Calculated properties

crystal & symmetry & case & theory & remark & result \\
\hline
Ba5Au2Bi & No. 69 & - & DFT-PBEsol & - & lattice parameter a 12.49 Å; b 12.51 Å; lattice parameter c 15.22 Å \\
RbKMgH4 & No. 107 & - & vdW-DF-cx & - & calculated widest band gap in the vicinity of the Fermi level 3.427 eV; calculated E_gap (HOMO-LUMO) 3.427 eV \\
ordered In0.5Ga0.25Al0.25Sb & No. 6 & neutral Vac_Sb center (site 5 of 8), pure-element reservoirs, 32-atom supercell & hybrid DFT (HSE06) & doubtful: it includes the strain energy of another functional's geometry & energy of formation 2.44 eV \\
Co2Pd2PtMn4 & No. 12 & - & optB88-vdW & doubtful: it includes the strain energy of another functional's geometry & formation energy per atom 0.05 eV/atom \\
double perovskite Ba2MgMoO6 & - & - & DFT (r2SCAN) & - & formation energy per atom -2.94 eV/atom \\
ScOCl & Pmmn & sheet, 1 layer & SG4 & - & electron affinity 3.90 eV \\
Ge6SiC(010) surface & No. 8 & thickness t = 5.6 Å & DFT-PBEsol & - & density of states within about 0.2 eV of the Fermi energy 0.304 states/eV per atom \\
La2CoGe2 & No. 12 & - & DFT (r2SCAN) & - & V/N 23.2 Å³/atom \\
SrLa2 & I4/mmm & - & WC & - & calculated band gap 0.00 eV \\
Sc2Cu2Al2InSn & Cmmm & - & hybrid DFT (HSE06) & - & calculated band gap 0.00 eV \\
Li2AlBS4 & No. 82 & Be_B center, 1 out of 8 & DFT (r2SCAN) & doubtful: the moment doesn't fit the electron count, so bands are partly filled on this k-mesh & M_tot per cell 0.750 μ_B; maximum local spin moment 0.052 μ_B \\
TiW2Mn(100) surface & No. 129 & thickness t = 4.3 Å & DFT-PBEsol & - & magnetization M 0.21 μB/atom \\